Computed values

Q: What does DFT-r2SCAN give for NiTi6N3 (space group No. 11)?
A: The nearest neighbours (Ti–N) is 2.04 Å and the nearest neighbours (Ni–Ti) is 2.34 Å.